Simulation summary

## CaMg₈Hg₃Se₁₂(11̄4) surface (P1)
r2SCAN results
surface energy γ: 0.44 J/m²

## MgGeBr₄(101̄) surface (P2/m)
r2SCAN+rVV10 results
surface energy γ: 0.17 J/m²